According to DFT (PBEsol), tetragonal K$_2$RbCsS$_2$ in P4mm has a calculated E$_{gap}$ of 2.2 eV.
At the HSE12s level, tetragonal Ni$_2$RhZr$_3$ in P4/mmm shows a calculated E$_{gap}$ of 0.0 eV.